First-principles data

Within DD-PBE0 on HSE06 geometries, Ge_Ga-Be_Ga in beta-Ga2O3 (charge +1, spin 1/2, on the Ga site with 4 O at a mean 1.84 Å and the Ga site with 4 O at a mean 1.84 Å, about C1 symmetry, nucleus: Ga with 4 O at 1.84 to 1.87 Å, 3.35 Å from the atom with the most spin) is found to have an e²qQ/h for ⁶⁹Ga of 22.1 MHz and a N↑ − N↓ in the atom's Voronoi cell of 0.000 electrons.
A Pt_Ga center in wurtzite GaN (space group P63mc, #186) (charge +1, spin 1, about Cs symmetry, nucleus: Ga with 4 N at 1.93 to 1.96 Å, 3.22 Å from the atom with the most spin) was studied in PBEsol on HSE06 geometries (remark: the ground state is unsure), where its e²qQ/h for ⁶⁹Ga equals 9.24 MHz and its N↑ − N↓ in the atom's Voronoi cell equals 0.004 electrons.